First-principles data

cubic BN, Mg_{B}, charge 0, spin 1/2, about C3v symmetry, nucleus: B with 4 N at 1.50 to 1.59 Å, 3.23 Å from the atom with the most spin, mean of 6 alike by HSE06 (remark: in a test radical the isotropic part was over 25% off the all-electron value) → smallest-magnitude ¹¹B A-tensor principal component -1.08 MHz, ¹¹B principal hyperfine component A_2 (intermediate in magnitude) -2.02 MHz, principal ¹¹B hyperfine coupling constant with the largest absolute value -2.40 MHz, core-polarization contribution to the ¹¹B isotropic hyperfine coupling constant 0.11 MHz